| Formula | Case | Method | Remark | Stable charge with the Fermi level at the VBM of amorphous In3GaZn2O8 [e] | Stable charge with the Fermi level at the CBM of amorphous In3GaZn2O8 [e] |
|---|---|---|---|---|---|
| O_i near the a-Al2O3/a-In3GaZn2O8 interface | 1.4 Å into the amorphous Al2O3 from interface 2, bonded to 1 Al + 2 O at charge +2, bonded to 3 Al + 1 In at charge -2 | HISS | one site in one model; shallow levels aren't counted; includes a wider rearrangement of the stack | 2 | -2 |